Calculated properties

HSE06 on r2SCAN geometries gives SiGe (F-43m) with C on 6.25% of the Ge sites (1.5×10²¹ cm⁻³) (ordered alloy, periodic array of neutral dopants, at the undoped r2SCAN lattice, no spin-orbit coupling) (remark: not checked against measurements; other states lie between the host-like edges) a computed HOMO–LUMO gap of the doped supercell over the sampled k-points of 0.958 eV.